Relaxed structures from a DFT study of Fe on Mo's site beside O on S's site in free-standing monolayer 2H-MoS2

They can include metastable forms and reference structures, such as a clean host or a free molecule. Learned potentials proposed many of the starting structures, and made any amorphous part.

A slab (FeMo35OS71, charge +2), relaxed in r2SCAN+rVV10:
108
Lattice="19.0338 0 0 -9.5169 16.4837 0 0 0 19" pbc="T T F"
S -0.001 1.756 7.862
S 3.165 1.842 7.968
S 6.342 1.839 8.009
S 9.517 1.838 8.019
S 12.691 1.839 8.01
S 15.868 1.843 7.969
S -1.594 4.554 7.967
S 1.593 4.554 7.967
S 4.768 4.578 7.999
S 7.934 4.58 8.02
S 11.1 4.58 8.02
S 14.265 4.577 8.001
S -3.179 7.315 8.004
S 0 7.322 7.986
S 3.178 7.315 8.003
S 6.35 7.324 8.017
S 9.517 7.325 8.023
S 12.683 7.324 8.017
S -4.768 10.072 8.015
S -1.59 10.07 8.008
S 1.59 10.07 8.008
S 4.767 10.072 8.015
S 7.936 10.072 8.017
S 11.097 10.071 8.017
S -6.353 12.829 8.004
S -3.175 12.821 8.009
S 0 12.824 8.013
S 3.175 12.821 8.009
S 6.352 12.829 8.005
S 9.516 12.827 7.998
S -8.003 15.612 8.031
S -4.76 15.569 7.991
S -1.588 15.575 8.014
S 1.588 15.576 8.014
S 4.76 15.569 7.992
S 8.003 15.612 8.032
Mo 3.157 0.012 9.529
Mo 15.877 0.012 9.53
Fe 0 0.105 9.45
Mo -1.508 2.695 9.481
Mo 1.507 2.694 9.481
Mo 0 5.465 9.52
Mo 3.168 5.466 9.547
Mo 15.864 5.466 9.548
Mo 6.33 0.01 9.563
Mo 9.517 0.006 9.573
Mo 12.703 0.01 9.564
Mo 4.735 2.748 9.555
Mo 7.925 2.749 9.575
Mo 11.108 2.749 9.576
Mo 14.298 2.747 9.556
Mo 6.341 5.491 9.572
Mo 9.516 5.494 9.581
Mo 12.691 5.491 9.573
Mo -1.586 8.225 9.555
Mo 1.585 8.225 9.555
Mo 4.759 8.234 9.569
Mo 7.931 8.243 9.578
Mo 11.102 8.243 9.579
Mo 14.274 8.234 9.57
Mo -3.178 10.988 9.566
Mo 0 10.985 9.564
Mo 3.178 10.988 9.566
Mo 6.358 10.997 9.57
Mo 9.517 11.003 9.572
Mo 12.675 10.997 9.57
Mo -4.77 13.746 9.558
Mo -1.592 13.741 9.567
Mo 1.591 13.741 9.568
Mo 4.77 13.747 9.559
Mo -7.939 13.758 9.555
Mo 7.938 13.758 9.555
O 0 1.78 10.51
S -8.051 15.685 10.996
S 8.052 15.684 10.996
S 3.094 1.832 11.086
S 6.32 1.836 11.122
S 9.516 1.834 11.132
S 12.713 1.836 11.124
S 15.939 1.832 11.088
S -1.55 4.503 11.071
S 1.549 4.502 11.07
S 4.741 4.569 11.12
S 7.925 4.577 11.135
S 11.108 4.577 11.136
S 14.292 4.569 11.121
S -3.163 7.299 11.113
S 0 7.289 11.099
S 3.162 7.299 11.112
S 6.34 7.322 11.132
S 9.516 7.327 11.138
S 12.693 7.322 11.133
S -4.764 10.073 11.124
S -1.587 10.06 11.116
S 1.586 10.06 11.116
S 4.763 10.073 11.123
S 7.934 10.08 11.133
S 11.1 10.08 11.133
S -6.358 12.848 11.117
S -3.182 12.825 11.12
S 0 12.82 11.121
S 3.181 12.825 11.12
S 6.357 12.847 11.117
S 9.517 12.853 11.123
S -4.791 15.581 11.108
S -1.597 15.574 11.123
S 1.596 15.574 11.123
S 4.79 15.582 11.109

A slab (FeMo35OS71, net moment 2 μB), relaxed in r2SCAN+rVV10:
108
Lattice="19.0338 0 0 -9.5169 16.4837 0 0 0 19" pbc="T T F"
S -0.001 1.937 7.823
S 3.137 1.843 8.006
S 6.33 1.834 8.047
S 12.704 1.834 8.047
S 15.896 1.842 8.007
S -1.602 4.613 7.997
S 1.601 4.612 7.996
S 4.76 4.578 8.039
S 14.274 4.578 8.04
S -3.179 7.337 8.042
S 3.178 7.337 8.042
S -0.001 7.358 8.021
S -1.59 10.087 8.048
S 1.589 10.087 8.048
S -6.356 12.813 8.039
S 6.356 12.813 8.039
S 9.516 12.777 8.034
S -8.004 15.575 8.041
S -4.774 15.561 8.028
S 4.773 15.561 8.029
S 8.003 15.575 8.041
S 9.517 1.833 8.058
S 7.93 4.573 8.061
S 11.104 4.573 8.061
S 6.345 7.319 8.06
S 9.517 7.314 8.066
S 12.689 7.319 8.06
S -4.764 10.074 8.055
S 4.763 10.074 8.055
S 7.928 10.054 8.06
S 11.105 10.054 8.06
S -3.179 12.824 8.05
S 0 12.831 8.051
S 3.178 12.824 8.05
S -1.593 15.575 8.053
S 1.592 15.575 8.053
Fe 0 0.043 9.485
Mo -1.49 2.758 9.501
Mo 1.489 2.757 9.501
Mo 6.319 0.004 9.598
Mo 9.516 0.003 9.609
Mo 12.713 0.004 9.598
Mo 4.721 2.746 9.587
Mo 7.919 2.741 9.612
Mo 11.114 2.741 9.612
Mo 14.312 2.745 9.588
Mo -3.17 5.495 9.586
Mo 0 5.511 9.552
Mo 3.169 5.494 9.586
Mo 6.336 5.485 9.611
Mo 9.517 5.483 9.62
Mo 12.697 5.485 9.612
Mo -4.757 8.241 9.611
Mo -1.586 8.248 9.595
Mo 1.585 8.248 9.595
Mo 4.756 8.24 9.611
Mo 7.928 8.229 9.62
Mo 11.105 8.229 9.62
Mo -3.178 10.994 9.607
Mo 0 10.998 9.605
Mo 3.177 10.994 9.607
Mo 6.348 10.989 9.611
Mo 9.517 10.969 9.613
Mo 12.685 10.989 9.611
Mo -4.777 13.741 9.596
Mo -1.592 13.743 9.606
Mo 1.592 13.743 9.606
Mo 4.776 13.74 9.597
Mo 7.96 13.707 9.587
Mo 11.073 13.707 9.586
Mo -6.384 16.474 9.559
Mo 6.385 16.473 9.56
O -0.001 1.955 10.563
S -8.05 15.654 11.049
S 8.052 15.654 11.047
S 3.059 1.834 11.101
S 15.975 1.834 11.101
S 1.552 4.549 11.106
S -1.552 4.55 11.106
S 0 7.318 11.139
S -4.807 15.579 11.14
S 4.806 15.579 11.14
S 6.304 1.83 11.154
S 9.516 1.829 11.166
S 12.729 1.83 11.154
S 4.732 4.564 11.153
S 7.921 4.567 11.171
S 11.112 4.567 11.171
S 14.301 4.564 11.154
S -3.161 7.318 11.155
S 3.16 7.317 11.154
S 6.334 7.315 11.171
S 9.517 7.314 11.177
S 12.699 7.315 11.171
S -4.76 10.076 11.166
S -1.587 10.076 11.157
S 1.586 10.076 11.157
S 4.759 10.075 11.166
S 7.926 10.064 11.171
S 11.107 10.064 11.171
S -6.365 12.837 11.159
S -3.186 12.831 11.157
S 0 12.829 11.16
S 3.185 12.831 11.158
S 6.364 12.837 11.159
S 9.517 12.807 11.163
S -1.603 15.576 11.157
S 1.602 15.576 11.157

A slab (FeMo35OS71, net moment 2 μB), relaxed in r2SCAN+rVV10:
108
Lattice="19.0338 0 0 -9.5169 16.4837 0 0 0 19" pbc="T T F"
S -0.001 1.844 7.85
S 3.149 1.84 7.999
S 6.337 1.839 8.028
S 9.517 1.838 8.038
S 12.696 1.839 8.028
S 15.884 1.839 8.001
S -1.598 4.586 7.985
S 1.597 4.586 7.985
S 4.763 4.578 8.021
S 7.931 4.579 8.039
S 11.102 4.579 8.039
S 14.271 4.578 8.023
S -3.176 7.325 8.021
S 0 7.339 8.003
S 3.176 7.325 8.021
S 6.347 7.324 8.036
S 9.517 7.324 8.04
S 12.687 7.324 8.036
S -4.757 10.068 8.029
S -1.587 10.075 8.023
S 1.587 10.075 8.023
S 4.757 10.068 8.029
S 7.93 10.07 8.029
S 11.103 10.07 8.029
S -6.329 12.806 8.013
S -3.165 12.817 8.023
S 0 12.822 8.026
S 3.166 12.818 8.023
S 6.329 12.806 8.014
S 9.517 12.825 8.005
S -7.906 15.547 7.971
S 7.908 15.548 7.974
S -4.744 15.566 8.009
S -1.582 15.572 8.028
S 1.583 15.572 8.028
S 4.745 15.566 8.011
Fe 0 0.079 9.45
Mo -1.496 2.739 9.502
Mo 1.495 2.739 9.501
Mo 0 5.493 9.54
Mo -7.916 13.749 9.547
Mo 7.916 13.749 9.547
Mo 6.342 0.004 9.577
Mo 9.517 0.003 9.587
Mo 12.692 0.004 9.578
Mo 4.731 2.747 9.573
Mo 7.923 2.748 9.592
Mo 11.111 2.748 9.592
Mo 14.302 2.747 9.574
Mo -3.169 5.485 9.568
Mo 3.168 5.485 9.567
Mo 6.34 5.491 9.59
Mo 9.517 5.494 9.597
Mo 12.694 5.492 9.591
Mo -4.755 8.238 9.586
Mo -1.585 8.237 9.573
Mo 1.584 8.237 9.573
Mo 4.755 8.238 9.586
Mo 7.93 8.243 9.593
Mo 11.103 8.243 9.592
Mo -6.344 10.988 9.582
Mo -3.171 10.988 9.582
Mo 0 10.988 9.58
Mo 3.171 10.988 9.582
Mo 6.344 10.988 9.582
Mo 9.517 10.999 9.577
Mo -4.755 13.737 9.571
Mo -1.586 13.737 9.582
Mo 1.586 13.738 9.582
Mo 4.755 13.737 9.572
Mo -6.351 16.472 9.55
Mo 6.351 16.473 9.554
O -0.001 1.932 10.569
S 3.079 1.828 11.093
S 6.316 1.833 11.136
S 9.517 1.832 11.146
S 12.717 1.833 11.137
S 15.954 1.829 11.095
S -1.554 4.539 11.097
S 1.554 4.539 11.096
S 4.738 4.569 11.135
S 7.924 4.576 11.15
S 11.109 4.577 11.15
S 14.295 4.569 11.136
S -3.162 7.312 11.132
S 0 7.308 11.119
S 3.161 7.311 11.132
S 6.34 7.325 11.146
S 12.694 7.325 11.146
S -4.757 10.073 11.139
S -1.585 10.067 11.134
S 1.584 10.067 11.134
S 4.757 10.073 11.14
S 7.934 10.085 11.141
S 11.099 10.085 11.141
S -6.349 12.835 11.124
S -3.175 12.823 11.135
S 0 12.82 11.137
S 3.174 12.823 11.135
S 6.349 12.835 11.125
S 9.517 12.861 11.107
S -7.958 15.62 11.074
S -4.769 15.574 11.119
S -1.591 15.57 11.138
S 1.591 15.57 11.138
S 4.768 15.574 11.121
S 7.958 15.622 11.076
S 9.517 7.329 11.15

A slab (FeMo35OS71), relaxed in r2SCAN+rVV10:
108
Lattice="19.0338 0 0 -9.5169 16.4837 0 0 0 19" pbc="T T F"
S -6.326 12.799 7.93
S 6.326 12.799 7.93
S 9.517 12.774 7.904
S -7.933 15.535 7.876
S 7.932 15.535 7.876
S 0 1.69 8.028
S 6.318 1.844 8.004
S 9.517 1.838 8.006
S 12.716 1.843 8.005
S 3.103 1.867 8.009
S 15.93 1.867 8.009
S -1.576 4.551 8.016
S 1.576 4.551 8.016
S 4.748 4.566 8.004
S 7.926 4.567 8.005
S 11.108 4.567 8.006
S 14.286 4.566 8.005
S -3.168 7.315 7.987
S 0 7.33 7.98
S 3.168 7.315 7.987
S 6.339 7.306 7.99
S 9.517 7.303 7.989
S 12.695 7.306 7.99
S 7.924 10.045 7.959
S 11.11 10.045 7.96
S -4.753 10.061 7.971
S -1.585 10.076 7.976
S 1.585 10.077 7.976
S 4.753 10.061 7.97
S -3.168 12.826 7.967
S 0 12.832 7.978
S 3.168 12.826 7.967
S -4.772 15.584 7.965
S -1.591 15.584 7.989
S 1.591 15.584 7.989
S 4.772 15.584 7.965
Fe 9.516 16.266 9.214
Mo 7.938 13.727 9.444
Mo 11.095 13.727 9.444
Mo 6.323 0.005 9.54
Mo 12.711 0.005 9.54
Mo -4.756 8.239 9.539
Mo -1.585 8.248 9.537
Mo 1.585 8.248 9.537
Mo 4.756 8.239 9.538
Mo 7.929 8.231 9.536
Mo 11.105 8.231 9.536
Mo -3.176 10.995 9.526
Mo 0 10.998 9.531
Mo 3.176 10.995 9.526
Mo 6.349 10.987 9.511
Mo 9.517 10.975 9.497
Mo 12.685 10.987 9.511
Mo -4.773 13.738 9.507
Mo -1.592 13.744 9.533
Mo 1.592 13.744 9.533
Mo 4.773 13.738 9.507
Mo -6.394 16.48 9.505
Mo 6.394 16.48 9.505
Mo 9.517 0.003 9.551
Mo -1.473 2.75 9.599
Mo 1.472 2.75 9.599
Mo 4.72 2.743 9.565
Mo 7.919 2.742 9.562
Mo 11.115 2.742 9.563
Mo 14.314 2.743 9.566
Mo -3.169 5.492 9.555
Mo 0 5.514 9.553
Mo 3.17 5.492 9.554
Mo 6.337 5.485 9.558
Mo 9.517 5.484 9.558
Mo 12.697 5.484 9.558
O 0 2.176 10.756
S -8.09 15.654 10.889
S 8.09 15.653 10.889
S -6.378 12.842 11.048
S 6.378 12.842 11.048
S 9.517 12.834 11.02
S 3.082 1.811 11.113
S 6.315 1.822 11.112
S 9.517 1.826 11.114
S 12.718 1.822 11.113
S 15.951 1.81 11.114
S -1.571 4.603 11.124
S 1.572 4.603 11.124
S 4.744 4.572 11.117
S 7.925 4.573 11.116
S 11.108 4.573 11.116
S 14.29 4.572 11.118
S -3.169 7.334 11.099
S 0 7.348 11.101
S 3.169 7.334 11.099
S 6.341 7.328 11.1
S 9.517 7.327 11.099
S 12.692 7.328 11.1
S -4.767 10.084 11.08
S -1.59 10.086 11.086
S 1.59 10.086 11.086
S 4.767 10.084 11.08
S 7.935 10.08 11.071
S 11.099 10.08 11.071
S -3.191 12.83 11.076
S 0 12.829 11.087
S 3.191 12.83 11.076
S -4.808 15.565 11.065
S -1.602 15.569 11.095
S 1.601 15.569 11.095
S 4.808 15.564 11.065

A slab (FeMo35OS71, net moment 4 μB), relaxed in r2SCAN+rVV10:
108
Lattice="19.0338 0 0 -9.5169 16.4837 0 0 0 19" pbc="T T F"
S -0.022 1.915 7.821
S 3.132 1.835 8.012
S 15.87 1.851 8.021
S -1.609 4.625 7.992
S 1.592 4.595 8.002
S 4.754 4.574 8.044
S 14.263 4.589 8.042
S -3.179 7.342 8.043
S 3.176 7.33 8.046
S 0.002 7.355 8.023
S -1.584 10.084 8.049
S -6.331 12.795 8.038
S 6.363 12.827 8.049
S 9.517 12.789 8.041
S -7.937 15.535 8.034
S -4.75 15.554 8.033
S 4.755 15.561 8.029
S 6.329 1.833 8.05
S 9.51 1.835 8.061
S 12.689 1.838 8.054
S 7.924 4.575 8.064
S 11.096 4.577 8.064
S 6.342 7.32 8.063
S 9.512 7.318 8.068
S 12.684 7.324 8.062
S -4.756 10.069 8.056
S 1.593 10.084 8.05
S 4.765 10.075 8.059
S 7.928 10.062 8.065
S 11.105 10.057 8.062
S -3.165 12.817 8.051
S 0.005 12.827 8.054
S 3.179 12.823 8.056
S -1.585 15.571 8.055
S 1.586 15.573 8.056
S 8.008 15.612 8.07
Mo 1.468 2.735 9.501
Mo -1.521 2.785 9.503
Fe -9.389 16.434 9.513
Mo 6.332 0.002 9.602
Mo 9.515 0.003 9.613
Mo 12.7 0.003 9.604
Mo 15.841 0.013 9.572
Mo 4.718 2.74 9.591
Mo 7.914 2.743 9.615
Mo 11.103 2.745 9.616
Mo 14.296 2.758 9.593
Mo -3.177 5.504 9.587
Mo -0.004 5.507 9.554
Mo 3.162 5.486 9.589
Mo 6.331 5.485 9.614
Mo 9.51 5.488 9.623
Mo 12.689 5.492 9.614
Mo -4.756 8.241 9.612
Mo -1.584 8.247 9.597
Mo 1.585 8.245 9.597
Mo 4.755 8.239 9.613
Mo 7.925 8.233 9.622
Mo 11.101 8.233 9.622
Mo -6.338 10.98 9.613
Mo -3.17 10.989 9.61
Mo 0.004 10.994 9.607
Mo 3.178 10.992 9.611
Mo 6.348 10.996 9.615
Mo 9.52 10.976 9.616
Mo -4.758 13.729 9.6
Mo -1.585 13.739 9.609
Mo 1.591 13.741 9.61
Mo 4.776 13.745 9.603
Mo 7.963 13.726 9.596
Mo 11.107 13.688 9.59
Mo -6.356 16.464 9.566
O -0.031 1.897 10.522
S 8.052 15.681 11.048
S 3.055 1.827 11.104
S 15.946 1.844 11.104
S 1.541 4.531 11.105
S -1.561 4.564 11.113
S 0.001 7.315 11.141
S -7.976 15.602 11.08
S -4.781 15.569 11.146
S 6.304 1.83 11.158
S 9.51 1.831 11.171
S 12.713 1.835 11.158
S 4.727 4.56 11.155
S 7.915 4.57 11.174
S 11.104 4.573 11.174
S 14.292 4.578 11.157
S -3.162 7.322 11.157
S 3.158 7.311 11.156
S 6.332 7.316 11.174
S 9.512 7.319 11.179
S 12.694 7.321 11.173
S -4.752 10.07 11.17
S -1.581 10.072 11.161
S 1.589 10.072 11.161
S 4.76 10.076 11.169
S 7.927 10.07 11.173
S 11.108 10.066 11.174
S -6.34 12.817 11.166
S -3.172 12.823 11.163
S 0.004 12.825 11.165
S 3.185 12.828 11.161
S 6.369 12.846 11.162
S 9.521 12.815 11.165
S -1.595 15.572 11.163
S 1.594 15.574 11.163
S 4.782 15.576 11.155

A slab (FeMo35OS71, charge +1, net moment 1 μB), relaxed in r2SCAN+rVV10:
108
Lattice="19.0338 0 0 -9.5169 16.4837 0 0 0 19" pbc="T T F"
S -0.001 1.782 7.883
S 6.331 1.84 7.994
S 9.517 1.838 8.002
S 12.703 1.84 7.996
S 15.897 1.85 7.977
S 3.136 1.85 7.975
S -1.591 4.572 7.97
S 1.59 4.572 7.969
S 4.76 4.575 7.99
S 7.93 4.575 8.003
S 11.104 4.575 8.004
S 14.274 4.575 7.992
S -3.176 7.321 7.988
S 0 7.334 7.974
S 3.175 7.321 7.987
S 6.345 7.317 7.998
S 9.517 7.315 8.001
S 12.688 7.317 7.999
S -4.762 10.068 7.991
S -1.589 10.076 7.988
S 1.588 10.076 7.988
S 4.761 10.068 7.991
S 7.929 10.059 7.988
S 11.104 10.058 7.988
S -6.341 12.811 7.969
S -3.173 12.823 7.985
S 0 12.828 7.99
S 3.173 12.823 7.986
S 6.34 12.811 7.97
S 9.516 12.798 7.954
S -7.966 15.565 7.957
S -4.766 15.572 7.972
S -1.589 15.578 7.993
S 1.59 15.578 7.994
S 4.766 15.572 7.974
S 7.966 15.566 7.959
Fe 9.517 16.42 9.373
Mo 3.144 -0.001 9.515
Mo 6.327 0.007 9.542
Mo 12.707 0.008 9.543
Mo 15.891 -0.001 9.517
Mo -1.491 2.733 9.505
Mo 1.49 2.733 9.505
Mo 4.727 2.747 9.545
Mo 14.306 2.746 9.548
Mo 0 5.492 9.52
Mo 3.169 5.483 9.538
Mo 15.864 5.483 9.54
Mo -1.586 8.238 9.54
Mo 1.585 8.238 9.539
Mo 4.758 8.237 9.549
Mo -3.177 10.992 9.543
Mo 0 10.992 9.543
Mo 3.177 10.992 9.543
Mo 6.352 10.99 9.542
Mo 9.517 10.985 9.536
Mo 12.681 10.991 9.542
Mo -4.77 13.741 9.532
Mo -1.591 13.742 9.544
Mo 1.591 13.742 9.545
Mo 4.77 13.741 9.533
Mo 7.938 13.739 9.504
Mo 11.096 13.739 9.503
Mo 9.517 0.005 9.552
Mo 7.922 2.745 9.558
Mo 11.112 2.745 9.559
Mo 6.339 5.488 9.556
Mo 9.517 5.488 9.561
Mo 12.694 5.488 9.557
Mo 7.93 8.236 9.554
Mo 11.103 8.236 9.554
Mo 14.276 8.237 9.55
O 0 1.964 10.583
S -8.037 15.655 10.981
S 8.038 15.654 10.982
S 3.082 1.829 11.078
S 6.316 1.831 11.105
S 9.516 1.831 11.112
S 12.717 1.831 11.107
S 15.952 1.83 11.081
S -1.557 4.549 11.08
S 1.557 4.549 11.079
S 4.741 4.569 11.106
S 7.925 4.573 11.116
S 11.108 4.574 11.117
S 14.293 4.569 11.108
S -3.165 7.316 11.1
S 0 7.316 11.09
S 3.164 7.315 11.099
S 6.34 7.322 11.11
S 9.517 7.323 11.114
S 12.693 7.322 11.112
S -4.763 10.077 11.1
S -1.588 10.073 11.097
S 1.587 10.073 11.097
S 4.763 10.076 11.1
S 7.934 10.076 11.102
S 11.1 10.077 11.102
S -6.365 12.842 11.085
S -3.184 12.828 11.095
S 0 12.826 11.099
S 3.183 12.827 11.096
S 6.364 12.842 11.086
S 9.517 12.838 11.073
S -4.793 15.574 11.083
S -1.599 15.574 11.1
S 1.598 15.573 11.101
S 4.793 15.574 11.084

A slab (FeMo35OS71, charge +1, net moment 3 μB), relaxed in r2SCAN+rVV10:
108
Lattice="19.0338 0 0 -9.5169 16.4837 0 0 0 19" pbc="T T F"
S 0.005 1.78 7.87
S 7.884 15.52 7.946
S 6.348 1.843 8.013
S 9.523 1.838 8.016
S 12.702 1.838 8.008
S 15.9 1.842 7.987
S 3.166 1.863 7.996
S -1.585 4.567 7.979
S 1.598 4.578 7.979
S 4.772 4.587 8.004
S 7.938 4.579 8.018
S 11.109 4.577 8.017
S 14.279 4.573 8.004
S -3.174 7.32 8.002
S -0.001 7.334 7.986
S 3.176 7.327 8
S 6.35 7.324 8.012
S 9.522 7.32 8.015
S 12.691 7.319 8.011
S -4.764 10.072 8.007
S -1.592 10.076 8.001
S 1.582 10.075 8.001
S 4.755 10.065 8.004
S 7.93 10.062 8.003
S 11.104 10.066 8.005
S -6.347 12.824 7.988
S -3.176 12.824 8.003
S -0.006 12.825 8.004
S 3.159 12.815 7.998
S 6.319 12.794 7.983
S 9.516 12.81 7.978
S -7.992 15.603 8.004
S -4.753 15.573 7.984
S -1.585 15.576 8.008
S 1.581 15.574 8.007
S 4.737 15.561 7.986
Fe 9.393 16.344 9.412
Mo 3.193 0.03 9.532
Mo -1.464 2.72 9.502
Mo 1.523 2.747 9.515
Mo 0.002 5.49 9.53
Mo -4.775 13.746 9.55
Mo 4.751 13.73 9.547
Mo 7.907 13.723 9.521
Mo -7.933 13.756 9.529
Mo 6.343 16.47 9.524
Mo 6.338 0.006 9.559
Mo 9.517 0.004 9.567
Mo 12.694 0.004 9.558
Mo 7.935 2.749 9.573
Mo 11.117 2.747 9.571
Mo 14.308 2.741 9.556
Mo 4.744 2.757 9.561
Mo -3.163 5.479 9.552
Mo 3.177 5.492 9.55
Mo 6.348 5.496 9.57
Mo 9.523 5.493 9.574
Mo 12.7 5.489 9.569
Mo -4.757 8.237 9.563
Mo -1.585 8.238 9.553
Mo 1.583 8.239 9.552
Mo 4.757 8.238 9.563
Mo 7.934 8.24 9.568
Mo 11.107 8.24 9.568
Mo -3.178 10.992 9.559
Mo -0.005 10.99 9.557
Mo 3.169 10.987 9.558
Mo 6.345 10.982 9.558
Mo 9.514 10.99 9.553
Mo 12.681 10.998 9.558
Mo -1.591 13.742 9.56
Mo 1.583 13.738 9.56
O 0.021 1.911 10.55
S 7.961 15.608 11.024
S -8.059 15.683 10.985
S 3.113 1.84 11.092
S 6.333 1.835 11.119
S 9.525 1.833 11.127
S 12.72 1.831 11.119
S 15.958 1.822 11.079
S -1.548 4.533 11.086
S 1.566 4.557 11.089
S 4.751 4.584 11.12
S 7.933 4.579 11.13
S 11.115 4.576 11.13
S 14.299 4.565 11.117
S -3.163 7.312 11.111
S -0.001 7.314 11.102
S 3.164 7.32 11.112
S 6.344 7.328 11.125
S 9.522 7.327 11.128
S 12.697 7.323 11.125
S -4.764 10.078 11.115
S -1.591 10.07 11.112
S 1.581 10.07 11.112
S 4.756 10.072 11.117
S 7.934 10.077 11.118
S 11.1 10.081 11.117
S -6.366 12.849 11.105
S -3.186 12.828 11.11
S -0.005 12.822 11.115
S 3.17 12.82 11.113
S 6.342 12.825 11.104
S 9.512 12.845 11.088
S -4.78 15.576 11.108
S -1.593 15.572 11.118
S 1.59 15.57 11.118
S 4.768 15.565 11.099

A slab (FeMo35OS71, charge +1, net moment 3 μB), relaxed in HSE06:
108
Lattice="18.902 0 0 -9.451 16.3696 0 0 0 19" pbc="T T F"
S 0.01 1.848 7.849
S 3.15 1.847 8.021
S 6.306 1.829 8.046
S 12.612 1.824 8.04
S 15.784 1.823 8.01
S 14.178 4.544 8.033
S -1.58 4.556 7.996
S 1.594 4.568 7.995
S 4.742 4.557 8.034
S -3.154 7.274 8.035
S -0.001 7.293 8.016
S 3.157 7.281 8.033
S 6.307 7.273 8.049
S 12.603 7.27 8.049
S -4.73 10.001 8.045
S -1.581 10.008 8.038
S 1.572 10.007 8.038
S 4.722 9.995 8.044
S 7.876 9.991 8.046
S 11.027 9.994 8.046
S -6.298 12.731 8.027
S -3.152 12.733 8.042
S -0.006 12.735 8.042
S 3.136 12.725 8.038
S 6.272 12.702 8.024
S 9.447 12.719 8.027
S 4.697 15.447 8.019
S 7.826 15.409 7.995
S -4.713 15.46 8.018
S -1.573 15.467 8.044
S 1.567 15.464 8.043
S 9.457 1.825 8.051
S 7.885 4.548 8.053
S 11.031 4.546 8.052
S 9.456 7.269 8.054
S -7.932 15.494 8.058
Mo -1.461 2.717 9.498
Mo 1.518 2.745 9.511
Mo 0.002 5.458 9.544
Fe 9.321 16.301 9.485
Mo 3.185 0.022 9.562
Mo 6.297 0.006 9.588
Mo 9.451 0.005 9.595
Mo 12.603 0.003 9.584
Mo 4.714 2.741 9.583
Mo 7.879 2.73 9.6
Mo 11.04 2.727 9.597
Mo 14.21 2.725 9.575
Mo -3.142 5.443 9.573
Mo 12.612 5.45 9.595
Mo 3.156 5.456 9.572
Mo 6.304 5.457 9.597
Mo 9.458 5.454 9.603
Mo -4.724 8.18 9.593
Mo -1.575 8.182 9.579
Mo 1.573 8.183 9.579
Mo 4.725 8.18 9.593
Mo 7.879 8.181 9.6
Mo 11.031 8.181 9.6
Mo -3.155 10.914 9.59
Mo -0.005 10.914 9.588
Mo 3.146 10.91 9.589
Mo 6.298 10.904 9.592
Mo 9.45 10.909 9.589
Mo 12.595 10.918 9.591
Mo -7.868 13.644 9.567
Mo -4.737 13.649 9.582
Mo -1.58 13.647 9.591
Mo 1.57 13.643 9.59
Mo 4.715 13.634 9.579
Mo 7.843 13.611 9.562
Mo 6.286 16.348 9.552
O 0.024 1.878 10.525
S -7.979 15.554 11.022
S 3.085 1.836 11.097
S 6.288 1.824 11.138
S 9.459 1.821 11.146
S 12.635 1.82 11.134
S 15.852 1.813 11.083
S -1.535 4.501 11.091
S 1.552 4.526 11.095
S 7.878 4.546 11.15
S 11.039 4.543 11.148
S 14.202 4.532 11.132
S 4.716 4.551 11.136
S -3.139 7.259 11.129
S -0.001 7.26 11.117
S 3.141 7.266 11.131
S 6.299 7.273 11.147
S 12.611 7.268 11.146
S -4.728 10.004 11.138
S -1.578 9.998 11.134
S 1.569 9.997 11.134
S 4.72 9.998 11.141
S 7.878 10.003 11.144
S 11.026 10.006 11.143
S -3.159 12.737 11.134
S -0.006 12.732 11.138
S 3.144 12.73 11.136
S 6.287 12.729 11.134
S 9.445 12.747 11.117
S -6.311 12.752 11.134
S -4.736 15.467 11.134
S -1.58 15.465 11.14
S 1.578 15.463 11.138
S 4.726 15.458 11.123
S 7.877 15.486 11.074
S 9.456 7.273 11.151
